With GGA-PBEsol, we obtain for a (11$\bar{2}$0)-oriented Nb$_2$CuCS$_2$ surface (P3m1) (d$_{slab}$ = 5.0 Å) an electron work function of 4.76 eV.

Calculations on Bi3Sb3O3AsS5 (Cm) (close pair) with r²SCAN+D3(BJ) (remark: doubtful: the cells may differ in a second way, such as a distortion that only some of them made, so their differences needn't come from the stated change) yield a defect–defect interaction energy (negative if attractive) of -0.095 eV.